Within TM, Co$_2$CuSrF$_8$ in Cmmm is found to have a largest local magnetic moment (spin contribution) of 2.817 μB. Within hybrid DFT (HSE06), a sheet of CrPd2O6 in C2/m (2 layers) is found to have a largest local magnetic moment (spin contribution) of 1.846 μB. V$_2$MgO$_5$ in Cmcm was studied in DFT-PBEsol, where its largest local magnetic moment (spin contribution) equals 0.739 μB. Within DFT (r2SCAN), the (11-20) surface of hexagonal Gd2O2S in P-3m1 (5.7 Å film) is found to have a largest local magnetic moment (spin contribution) of 6.923 μB. Within hybrid DFT (HSE06), a neutral O interstitial in Mn5PtNi6 in Pmmm (24-atom cell) (remark: doubtful: the result may have an error that comes from the set-up or the analysis) is found to have a largest local magnetic moment (spin contribution) of 3.906 μB. RuFeCa$_2$Ba$_4$Se$_{12}$ in C2/m was studied in DFT (r2SCAN), where its largest local magnetic moment (spin contribution) equals 3.292 μB. The (110) facet of Cu$_2$LaF$_6$ in C2/m (d$_{slab}$ = 7.4 Å) was studied in HISS, where its largest local magnetic moment (spin contribution) equals 0.819 μB. Within DFT (LDA), Mg$_{15}$NaC$_{24}$ in Cm (remark: doubtful: the moment doesn't fit the electron count, so bands are partly filled on this k-mesh) is found to have a largest local magnetic moment (spin contribution) of 0.101 μB. Within r2SCAN+rVV10, the (100) facet of CuCsF$_3$ in P4/mbm (d$_{slab}$ = 6.4 Å) is found to have a largest local magnetic moment (spin contribution) of 0.763 μB. NiUBa$_2$O$_6$ in Fm$\bar{3}$m was studied in HISS, where its largest local magnetic moment (spin contribution) equals 1.743 μB. NiMn$_5$S$_8$ in I$\bar{4}$m2 was studied in HSE12s, where its largest local magnetic moment (spin contribution) equals 4.098 μB. Within DFT (r2SCAN), the (10$\bar{1}$0) facet of NiCo$_5$Fe$_6$ in P$\bar{3}$m1 (d$_{slab}$ = 10.3 Å) (remark: doubtful: the result may have an error that comes from the set-up or the analysis) is found to have a largest local magnetic moment (spin contribution) of 3.274 μB. Within DFT (r2SCAN), Zn14MgSi13O42 in R3 is found to have a largest local magnetic moment (spin contribution) of 0.138 μB. Within r2SCAN+rVV10, Al incorporated on the Fe sublattice in β-FeB$_4$O$_7$ (1/4 substitution) (remark: doubtful: the run may have ended in a false, metastable or unconverged electronic or spin state) is found to have a largest local magnetic moment (spin contribution) of 3.246 μB. CuSiO3 in Pmma was studied in rSCAN (remark: not the ground state), where its largest local magnetic moment (spin contribution) equals 0.693 μB. Sn$_2$GaFe$_3$ in P6/mmm was studied in vdW-DF2, where its largest local magnetic moment (spin contribution) equals 1.898 μB. Within hybrid DFT (HSE06), PbFe$_2$SrBa$_2$O$_9$ in P$\bar{3}$m1 is found to have a largest local magnetic moment (spin contribution) of 3.728 μB. Within HISS, the (100) facet of Co$_3$Fe$_5$ in I4/mmm (d$_{slab}$ = 9.9 Å) is found to have a largest local magnetic moment (spin contribution) of 3.288 μB. Within SOGGA11, PtNiO$_3$ in R$\bar{3}$ (remark: not the ground state) is found to have a largest local magnetic moment (spin contribution) of 1.511 μB. The (110) surface of NiWO4 in P2/c (7.1 Å film) was studied in LDA+U (remark: not the ground state), where its largest local magnetic moment (spin contribution) equals 1.686 μB. A neutral Sb vacancy (site 1 of 3) in Al$_5$InP$_3$Sb$_3$ in P3m1 (supercell size: 48 atoms) was studied in SCAN, where its largest local magnetic moment (spin contribution) equals 0.086 μB. C incorporated on the Se sublattice in chalcopyrite copper aluminum selenide (doped with 3.12% carbon) was studied in DFT (LDA), where its largest local magnetic moment (spin contribution) equals 0.000 μB. Sn incorporated on the Al sublattice in tialite (dialuminium titanium pentaoxide) (1/12 substitution) was studied in AM05, where its largest local magnetic moment (spin contribution) equals 0.253 μB. Within HLE17, CaGd2O4 in Fd-3m is found to have a largest local magnetic moment (spin contribution) of 6.641 μB. PtNiMn$_2$S$_4$O$_{16}$ in C2/m was studied in DFT (r2SCAN), where its largest local magnetic moment (spin contribution) equals 4.617 μB. The (10$\bar{1}$0) facet of Bi$_2$NdLi$_3$ in P$\bar{3}$m1 (d$_{slab}$ = 8.1 Å) was studied in PBEsol+SOC, where its largest local magnetic moment (spin contribution) equals 3.127 μB and its largest magnitude of the atomic orbital moment μ$_L$ equals 2.177 μB. Within DFT-PBEsol, Bi incorporated on the Ca sublattice in calcium pyroniobate in C2/m (1/6 substitution) (remark: doubtful: the result may have an error that comes from the set-up or the analysis) is found to have a largest local magnetic moment (spin contribution) of 0.127 μB. Within r2SCAN+rVV10, the (11$\bar{2}$0) facet of HNiOCl in P6$_3$mc (d$_{slab}$ = 5.0 Å) is found to have a largest local magnetic moment (spin contribution) of 1.662 μB. Within r2SCAN+SOC, the (10$\bar{1}$0) facet of potassium chromium disulfide in P$\bar{3}$m1 (d$_{slab}$ = 12.4 Å) is found to have a largest local magnetic moment (spin contribution) of 3.093 μB and a largest magnitude of the atomic orbital moment μ$_L$ of 0.019 μB. Within DFT (r2SCAN), S incorporated on the N sublattice in InTi$_3$N in R$\bar{3}$m (1/7 substitution) is found to have a largest local magnetic moment (spin contribution) of 0.396 μB. Within hybrid DFT (HSE06), the (11$\bar{2}$0) facet of VTiN in P3m1 (d$_{slab}$ = 7.2 Å) is found to have a largest local magnetic moment (spin contribution) of 1.523 μB. Within DFT (r2SCAN), the (11-20) surface of CsScMnBr6 in P312 (13.6 Å film) is found to have a largest local magnetic moment (spin contribution) of 4.611 μB.